First-principles data

Calculations on an As DB (AsGaIn back-bonded) near Al2O3/In0.5Ga0.5As(001) with As termination (In0.5Ga0.5As side of interface 2 with Al2O3 (lower In0.5Ga0.5As(001) face, As-terminated), distance 1.3 Å) with HSE06 (remark: one site in one model; this method missed its lab check) yield an a_iso (75As, atom with the most spin, q = 0) of 68.4 MHz.